Simulation summary

MgO(111) fluorinated to 13.1 bridging F per nm², then loaded with 1.1 adsorbed HF per nm², simulation cell with a 0.92 nm² cross-section parallel to the surface | r2SCAN+rVV10 | mean net atomic charge (Bader) of added H with 1 F neighbors 0.73 e | mean bonded H-F interatomic distance, added H attached to 1 F 0.927 Å
vitreous GeS₂, reaction S-S + HCl → S-Cl + H-S of one molecule with one S-S bond, one 2.05 Å S–S bond picked for a low transition state, attacked S bonded to 1 S and 1 Ge, leaving S bonded to 1 S and 1 Ge at 100° to the bond | transition-state theory on r2SCAN+rVV10 (remark: not checked against measurements; a learned potential made the glass; the highest of 2 saddles; rough, as the saddle's unstable mode wasn't resolved; the attacked bond doesn't fully break; no tunnelling or back reaction) | base-10 logarithm of the ZPE-inclusive rate prefactor in s⁻¹ at 25 °C 11.6 | log10 of the rate constant in s⁻¹ from the pre-reaction complex at 400 °C 0.0 | log₁₀ k_eff (effective rate per bond in s⁻¹, equilibrium with 1 bar gas, 400 °C) -5.6 | base-10 logarithm of the ZPE-inclusive rate prefactor in s⁻¹ at 400 °C 11.6 | log10 of the rate constant in s⁻¹ from the pre-reaction complex at 900 °C 4.9 | log₁₀ k_eff (effective rate per bond in s⁻¹, equilibrium with 1 bar gas, 900 °C) -0.9
magnesium aluminate spinel, Li_Al | DD-RSH-CAM | nearest-neighbour Li–O distance, charge state -1 1.91 Å | magnitude of the Li displacement from its lattice site for defect charge -1 0.22 Å | nearest-neighbour Li–O distance, charge state -2 2.08 Å | magnitude of the Li displacement from its lattice site for defect charge -2 0.02 Å
gallium nitride (GaN), Fe_Ga–Fᵢ, charge -1, spin 5/2, about Cs symmetry, nucleus: Ga with 4 N at 1.94 to 1.96 Å, 3.2 Å from the atom with the most spin, mean of 3 alike | DD-PBE0 on HSE06 geometries (remark: the isotropic part lacks core polarization) | A_iso(⁶⁹Ga) 7.42 MHz | axial hyperfine coupling constant b of ⁶⁹Ga (with A∥ = a + 2b) 0.95 MHz
protonolysis reaction RhCl₃F₃(g) + HCl(g) → RhCl₄F₂(g) + HF(g) | PBE0-D3(BJ)//ωB97X-D3(BJ) (remark: the same calculation in ωB97M-V missed its lab check on transition metals' reaction enthalpies; a ground state's spin is unsure; a species has a lower, rearranged form) | molar reaction enthalpy Δ_rH at T = 298 K -66.7 kJ mol⁻¹
SiCl₄* → SiCl₃* + Cl* over Ni-terminated δ-Ni₂Si(100) (axes b < a < c) in the presence of 7.6 O per nm², 1.05 nm² of surface per periodic cell | harmonic transition-state theory on r2SCAN+rVV10//rev-vdW-DF2 (remark: the same calculation in rev-vdW-DF2 missed its lab check on clean surfaces' barriers; the surface itself rearranges; the layer rearranges into a lower form than its reference; the layer has a lower arrangement that the search missed; counts from the reactant's rearranged layer; may include a further rebuilding of the surface) | 200 °C forward rate constant, log10(k/s⁻¹) 4.3 | 300 °C forward rate constant, log10(k/s⁻¹) 5.6 | 400 °C forward rate constant, log10(k/s⁻¹) 6.6
m-hafnium oxide, Sc_Hf–Ta_Hf, charge -1, spin 1/2, about C1 symmetry, nucleus: O with 3 Hf at 2.13 to 2.25 Å and 1 Ta at 2.18 Å, 2.18 Å from the atom with the most spin | HSE06 | Fermi contact hyperfine coupling a_iso of ¹⁷O 0.58 MHz | ¹⁷O dipolar hyperfine coupling T (A∥ = a_iso + 2T) -4.26 MHz | Voronoi spin population of the atom 0.042 electrons | site-projected net spin of p character (PAW sphere) 0.009 electrons
amorphous Ga-Zn mixed oxide with a molar Ga-to-Zn ratio of 1:2, Ga atom (bonded to 4 O; 3.45 Å from the defect) at an O vacancy holding two H (charge +2; as one H on metal and a hydroxyl; the missing O was bonded to 1 Ga and 3 Zn; nearest metals Ga at 1.7 Å, Zn at 2.1 Å, Zn at 2.3 Å, Zn at 2.9 Å and Ga at 3.4 Å) | HSE06 on r2SCAN geometries (remark: such values missed their lab check; a learned potential made the glass) | C_Q(⁷¹Ga) 16.5 MHz
nickel monoaluminide (NiAl) (space group Pm-3m), O adatom on the (110) surface, unreconstructed, with the step along [1-11], on the vicinal (5 4 -1) surface with terraces 10.5 Å wide, one O per 9.9 Å of step, with O at the step, bonded to 1 Al of the terrace, 1 Al of the step's foot and 1 Ni of the terrace | PBEsol (remark: not checked against measurements; on a coarse k-mesh; may be a saddle) | relative energy ΔE with respect to the preferred site at the step 0.52 eV
surface reaction SiH₃N(CH₃)₂* → N(CH₃)₂* + SiH₃* over Si-terminated tetragonal MoSi₂(112) pre-covered by 16.9 Si atoms per square nanometre, 1.24 nm² of surface per periodic cell | RPBE//rev-vdW-DF2 (remark: the surface itself rearranges; the layer has a lower arrangement that the search missed; the layer rearranges into a lower form than its reference) | energy barrier for the surface reaction from the adsorbed initial state 0.54 eV
F_O defect in a-Ga-Zn-O (Ga/Zn = 5/1), mean over 3 sites with 3 Ga around the defect's anion | HSE06 (remark: a learned potential made the glass; not checked against measurements; a lower hop is often missed; one hop doesn't show how mobile it is) | lowest energy barrier for one F jump between sites at charge state +1 1.33 eV
amorphous In-Ga oxide (In:Ga = 2:1), O atom (bonded to 3 In; 3.15 Å from the defect) at an O vacancy holding one H (charge -1; as H on metal; the missing O was bonded to 2 In and 1 Ga; nearest metals Ga at 1.9 Å, In at 2.1 Å, In at 2.3 Å, In at 3.2 Å and Ga at 3.3 Å) | r2SCAN (remark: not checked against measurements; a learned potential made the glass; metals trap two of the electrons, and in HSE06 such forms are almost never as stable as charge +1; without the cell's charged background, about 0.2 eV higher per unit of positive charge; with the core hole its sign may differ) | initial-state chemical shift of the O 1s binding energy from its mean in the defect-free film 0.01 eV | ΔE_B(O 1s, initial state) with respect to the same site in the defect-free cell 0.04 eV
gas-phase ligand exchange Rh(EtCp)(CO)2 + AlH3 → RhH(CO)2 + AlH2(EtCp) | ωB97X-D3(BJ) | length of the reacting Rh–C bond in the first reactant 2.22 Å | first-reactant Mayer bond order for the Rh–C bond that undergoes reaction 1.67 | Hirshfeld partial charge on the Rh atom of the first reactant 0.21 e | internuclear distance of the reacting Al–H bond in the second reactant 1.59 Å | second-reactant Mayer bond order for the Al–H bond that undergoes reaction 0.95 | aluminum partial charge in reactant 2 (Hirshfeld scheme) 0.49 e
gaseous MeNHNH2, name: methylhydrazine | binary-encounter-Bethe (BEB) theory on G0W0 levels//ωB97X-D3(BJ) (remark: not checked against measurements) | total ionisation cross section σ_ion for 70 eV electrons 8.41 Å² | total ionisation cross section σ_ion for 100 eV electrons 8.28 Å² | total ionisation cross section σ_ion for 200 eV electrons 6.67 Å² | total ionisation cross section σ_ion for 500 eV electrons 3.95 Å² | total ionisation cross section σ_ion for 1000 eV electrons 2.40 Å²
a-InGaZnO (In:Ga:Zn = 1:4:1), O atom (bonded to 3 Ga; 3.15 Å from the defect) at interstitial H (charge -1; as a hydroxyl; nearest metals Ga at 2.4 Å, Zn at 2.5 Å, Ga at 2.8 Å, In at 2.8 Å and Zn at 3.0 Å) | HSE06 on r2SCAN geometries (remark: such values missed their lab check; a learned potential made the glass; metals trap two of the electrons, and in HSE06 such forms are almost never as stable as charge +1) | C_Q (e²qQ/h) of ¹⁷O 5.18 MHz
elementary step CH₃CNCH₃* → CH₃NCCH₂* + H* on the Al/Cu-terminated η2-CuAl(001) surface, with cell axes ordered b < c < a | harmonic transition-state theory on rev-vdW-DF2 (remark: this method missed its lab check on barriers) | 200 °C forward rate constant, log10(k/s⁻¹) 2.0 | 300 °C forward rate constant, log10(k/s⁻¹) 3.8 | 400 °C forward rate constant, log10(k/s⁻¹) 5.1 | 300 °C reverse rate constant per site at unit coverages, log10(k/s⁻¹) 4.7
single W adatom on Cu(1 ML, pseudomorphic)/Rh(111) | r2SCAN+rVV10 (remark: not checked against measurements; the adatom is metastable, as it's lower once it enters or rearranges the surface; it may sink or react before it hops; it's partly embedded in the top layer; the slab's magnetism may be an artefact; the added element's arrangement is assumed) | adatom migration barrier for hopping in the most favorable direction 1.577 eV | exchange diffusion barrier with a surface atom 0.083 eV
monoclinic gallium oxide, Se_O, oxygen site having 4 gallium neighbours, mean distance 2.01 Å, excess of spin-up over spin-down worth 0 μB at charge +6 and 1 μB at charge +5 | HSE06 (remark: it has rearranged away from the named sites; one charge is never the lowest (negative U); an unsure charge correction; from an extrapolated curve; such barriers missed their lab check, and real ones can be far lower) | ΔE_b for electron capture, q = +6 (classical, from potential energy curves along the configuration coordinate) 0.15 eV | nonradiative electron capture barrier in the Marcus approximation, charge state +6 before capture 0.07 eV
zinc-blende ZnS(110), with one H2S for each top Zn, a third of them split into SH and H, F atom (in F5W; bonded to W; F-W 1.86 Å; one of 4 alike) of the adsorbed product of the step S-H* + WF6 → S-WF5* + HF, coverage 0.82 per nm² | HSE06 ΔSCF on r2SCAN+rVV10 geometries (remark: its lab check passed, but had no case like this; the surface is metastable, as it has a lower form; the product may have lower forms; less sure, as electrons probably drifted into a level that the hole pulls down) | BE(F 1s) relative to E_vac of the surface prior to adsorption (single-line experimental calibration) 690.04 eV
heavily doped SiGe (F-43m) with 1.56% substitution of Ge by Be ([Be] = 3.7×10²⁰ cm⁻³), ordered-alloy model, periodic arrangement of neutral dopant atoms, cell size and shape as in the undoped r2SCAN bulk | r2SCAN (remark: not checked against measurements) | mean linear eigenstrain of the cell -0.121 % | dopant lattice expansion coefficient β = (Δa/a)/N -3.30 Å^3 | theoretical lattice-strain contribution to the doping-induced band gap change -0.006 eV
near-interface O vacancy in HfO₂/Si(001), 1.1 Å into the amorphous HfO2 from interface 1, the upper (001) face of Si against HfO2, total charge 0, reaction: the O vacancy + H2 → 2 H on its cations | RPBE (remark: one path at one site in one model; the bonds that change differ from those named; not checked against measurements) | formation energy of the final state from the neutral site and gas-phase H₂ 0.34 eV
a-InGaZnO (In:Ga:Zn = 1:3:2), Zn atom (bonded to 4 O; to 5 O without the defect; 2.30 Å from the defect) at an O vacancy (charge +2; the missing O was bonded to 1 In, 1 Ga and 2 Zn; nearest metals Ga at 1.9 Å, Zn at 2.3 Å, Zn at 2.3 Å, In at 2.8 Å and Zn at 3.4 Å) | r2SCAN (remark: such values missed their lab check; a learned potential made the glass; the sign means little, as η is near 1) | C_Q(⁶⁷Zn) 25.7 MHz | quadrupolar asymmetry 0.97
beta-Si3N4 (space group P63/m), Hf on Si's site next to Si on N's site, charge -2, spin 1/2, on the N site with 3 Si at a mean 1.74 Å, about C1 symmetry, nucleus: Si with 3 N at 1.78 to 1.83 Å and 1 Si at 2.39 Å, 2.39 Å from the atom with the most spin | r2SCAN on HSE06 geometries (remark: the isotropic part lacks core polarization) | ²⁹Si isotropic hyperfine coupling constant 11.0 MHz | anisotropic ²⁹Si hyperfine constant b (A∥ = a + 2b) -14.4 MHz
ordered In₀.₂₅Al₀.₇₅P (space group P-43m), K_Al, chemically ordered alloy | HSE06 (remark: this charge state isn't settled) | nearest-neighbour K–P distance, charge state -2 2.84 Å | magnitude of the K displacement from its lattice site for defect charge -2 0.48 Å